Simulation summary

LuYO2(O2) in Cm, #8; DFT (r2SCAN); electron effective mass me* at 36° from c: 2.1 m₀; electron effective mass along [010]: 4.7 m₀; electron mass in a direction 36° away from the perpendicular to the b–c plane: 5.4 m₀